Calculated properties

Calculations on MgTlO6I in P312 (pressure: 8 GPa) with MACE-MPA-0 (machine-learned potential) (remark: without LO-TO splitting) yield an ω_max(Γ) of 678 1/cm.